formula; symmetry; theory; result
Sr2YPt4Ge3; P-4m2, No. 115; r²SCAN; density of states at the Fermi energy including spin-orbit interaction 0.42 per eV per atom
Ni15PtZn4; P4/mmm; r²SCAN; "density of states at the Fermi energy including spin-orbit interaction 0.78 per eV per atom; binding energy per atom relative to free atoms (SOC included) 4.08 eV per atom"
Ba8RhPt2Au; P2/m, No. 10; r²SCAN; density of states at the Fermi energy including spin-orbit interaction 0.34 per eV per atom
Ag4Au8Ga; Pmm2; r²SCAN; density of states at the Fermi energy including spin-orbit interaction 0.26 per eV per atom
Rh2HfIn; I4/mmm, No. 139; r²SCAN; density of states at the Fermi energy including spin-orbit interaction 0.28 per eV per atom
Mg4IrAg2; R-3m, No. 166; r²SCAN; density of states at the Fermi energy including spin-orbit interaction 0.44 per eV per atom
TaMo3; Imma, No. 74; r²SCAN; density of states at the Fermi energy including spin-orbit interaction 0.40 per eV per atom
Sn3Bi; Fm-3m, No. 225; r²SCAN+rVV10; density of states at the Fermi energy including spin-orbit interaction 0.53 per eV per atom
TaPd9Ga2; P4/mmm; r²SCAN; density of states at the Fermi energy including spin-orbit interaction 0.37 per eV per atom
La4PTeS2; P2/m, No. 10; r²SCAN+rVV10; density of states at the Fermi energy including spin-orbit interaction 0.44 per eV per atom
CuInSn2; R3m, No. 160; r²SCAN; density of states at the Fermi energy including spin-orbit interaction 0.34 per eV per atom
Sc3PtZn; Cmcm, No. 63; r²SCAN; "density of states at the Fermi energy including spin-orbit interaction 0.65 per eV per atom; binding energy per atom relative to free atoms (SOC included) 4.43 eV per atom"